Computed values

compound, symmetry, case, method, remark, result
Sc₄PtIn₃, P4/mmm, "neutral Va_Sc defect (12-fold site), 32-atom supercell", HSEsol, -, density of states N(E) averaged over approximately E_F ± 0.4 eV 0.523 states/eV per atom
SnGeSi₃, C2/m, -, mBEEF, -, density of states N(E) averaged over approximately E_F ± 0.4 eV 0.037 states/eV per atom
NbPdGe, P6̄2m, "neutral Pd_Ge defect (next to 3 Nb and 6 Pd), 27-atom supercell", HSE, -, density of states N(E) averaged over approximately E_F ± 0.4 eV 0.468 states/eV per atom
Nb₇Ru, I4/mmm, "neutral Va_Ru defect, 32-atom supercell", GGA-PBEsol, -, density of states N(E) averaged over approximately E_F ± 0.4 eV 0.953 states/eV per atom
InGa₃NAs₃, Pm, "neutral Va_Ga defect (next to 4 As), 32-atom supercell", r2SCAN+rVV10, -, density of states N(E) averaged over approximately E_F ± 0.4 eV 0.097 states/eV per atom
ZrTiN₂, P3̄m1, -, r²SCAN, -, density of states N(E) averaged over approximately E_F ± 0.4 eV 0.365 states/eV per atom
Ba3Ru2ZnO9, P-3m1, "neutral Ru vacancy, 30-atom cell", SCAN, -, density of states N(E) averaged over approximately E_F ± 0.4 eV 0.645 states/eV per atom
PtIn2, Fm-3m, -, r²SCAN, -, density of states N(E) averaged over approximately E_F ± 0.4 eV 0.367 states/eV per atom
IrPd₇, Fm3̄m, "neutral Va_Ir defect, 32-atom supercell", GGA-PBEsol, -, density of states N(E) averaged over approximately E_F ± 0.4 eV 1.671 states/eV per atom
Ta₄Mo₂RuCo, R3̄m, "neutral Va_Ta defect (next to 1 Co, 4 Mo and 3 Ru), 32-atom supercell", HSE, -, density of states N(E) averaged over approximately E_F ± 0.4 eV 0.449 states/eV per atom; spin polarization near the Fermi level 5.88 %; M_tot per cell 4.706 Bohr magnetons; maximum spin magnetic moment on a single atom 1.837 Bohr magnetons
Ti₃SnC, Pm3̄m, -, r²SCAN, -, density of states N(E) averaged over approximately E_F ± 0.4 eV 1.116 states/eV per atom; shear modulus (VRH average) 23.15 GPa; E_Hill 66.25 GPa; single-crystal elastic constant C11 179.4 GPa; single-crystal elastic constant C12 148.9 GPa; single-crystal elastic constant C44 30.68 GPa
Hf₂CSb, P6₃/mmc, -, r²SCAN, -, density of states N(E) averaged over approximately E_F ± 0.4 eV 0.415 states/eV per atom
Sc4HfRu, P4/mmm, -, HSE, -, density of states N(E) averaged over approximately E_F ± 0.4 eV 0.640 states/eV per atom
Nb2Cr3Si, P63/mmc, "Ta substituting for Nb, 8.33% Ta", r²SCAN, -, density of states N(E) averaged over approximately E_F ± 0.4 eV 0.510 states/eV per atom
Pd₂NiSn₄, R3̄m, "Ga_Sn defect (7-fold site), site fraction 1/16", HSE, -, density of states N(E) averaged over approximately E_F ± 0.4 eV 0.291 states/eV per atom
Ti₄Fe₃Pd, P4/mmm, "Ru_Fe defect (site 1 of 3), site fraction 1/12", GGA-PBEsol, -, density of states N(E) averaged over approximately E_F ± 0.4 eV 0.886 states/eV per atom; spin polarization near the Fermi level 10.03 %; M_tot per cell 1.373 Bohr magnetons; maximum spin magnetic moment on a single atom 0.560 Bohr magnetons
Ba₂Ga₃Al, Fmmm, -, OFR2, -, density of states N(E) averaged over approximately E_F ± 0.4 eV 0.601 states/eV per atom
SrAu3Zn2, P6/mmm, "Li substituting for Zn, 8.33% Li", PBEsol+D3(BJ), -, density of states N(E) averaged over approximately E_F ± 0.4 eV 0.382 states/eV per atom
Ca₂NbPt₃Ge₄, C222, -, HISS, -, density of states N(E) averaged over approximately E_F ± 0.4 eV 0.318 states/eV per atom
Sr₄SbTe₃, Pm3̄m, "Sn_Sb defect, site fraction 1/4", AM05, -, density of states N(E) averaged over approximately E_F ± 0.4 eV 0.489 states/eV per atom
LaRhAl₄Si₂, P4/mmm, -, r2SCAN+SOC, -, density of states N(E) averaged over approximately E_F ± 0.4 eV 0.286 states/eV per atom
AgCu₄Bi, F4̄3m, "Pt_Ag defect, site fraction 1/4", r2SCAN+rVV10+SOC, doubtful, density of states N(E) averaged over approximately E_F ± 0.4 eV 0.269 states/eV per atom
Ti2W4CN5, P3m1, -, GGA-PBEsol, -, density of states N(E) averaged over approximately E_F ± 0.4 eV 0.430 states/eV per atom
TiTaNb2Co8, P-4m2, "neutral Nb-on-Co antisite (site 2 of 2), 24-atom cell", r2SCAN+rVV10, doubtful, density of states N(E) averaged over approximately E_F ± 0.4 eV 1.100 states/eV per atom; spin polarization near the Fermi level -4.48 %; M_tot per cell 20.93 Bohr magnetons; maximum spin magnetic moment on a single atom 1.600 Bohr magnetons
Pt₃In₂, P6₃/mmc, "Si_In defect (site 3 of 3), site fraction 1/16", r²SCAN, -, density of states N(E) averaged over approximately E_F ± 0.4 eV 0.214 states/eV per atom
hexagonal Pd2Ge, P-62m, "Ag substituting for Pd (11-fold site), 16.7% Ag", optB88-vdW, -, density of states N(E) averaged over approximately E_F ± 0.4 eV 0.209 states/eV per atom
IrRhGa₈Al₂, I422, -, GGA-PBEsol, -, density of states N(E) averaged over approximately E_F ± 0.4 eV 0.364 states/eV per atom; shear modulus (VRH average) 33.15 GPa; E_Hill 90.16 GPa; highest zone-center phonon frequency of the computed cell 427.9 cm-1; alloy formation enthalpy from the I4/mcm parent compounds IrGa₄Al and RhGa₄Al -0.412 meV atom⁻¹; ν (Hill average) 0.360
TaW3Se6Te2, P-6m2, "neutral Te vacancy, 36-atom cell", rVV10, -, density of states N(E) averaged over approximately E_F ± 0.4 eV 0.252 states/eV per atom
Ti₅Zn₂Ga₅, C2/m, "neutral Va_Ti defect (next to 6 Ga, 2 Ti and 4 Zn), 36-atom supercell", r²SCAN, -, density of states N(E) averaged over approximately E_F ± 0.4 eV 0.588 states/eV per atom
Ca₆Ir₆Al₂Ga, Immm, -, r²SCAN, -, density of states N(E) averaged over approximately E_F ± 0.4 eV 0.450 states/eV per atom; alloy formation enthalpy from the Immm parent compounds Ca₂Ir₂Ga and Ca₂Ir₂Al -0.098 meV atom⁻¹
Ti8Sn, I4/mmm, "neutral Ti vacancy (next to 2 Sn and 10 Ti), 27-atom cell", r2SCAN+SOC, -, density of states N(E) averaged over approximately E_F ± 0.4 eV 1.170 states/eV per atom
Nb5Ni4P4, P-1, "Co substituting for Ni, 1 in 8", SCAN+rVV10, -, density of states N(E) averaged over approximately E_F ± 0.4 eV 0.503 states/eV per atom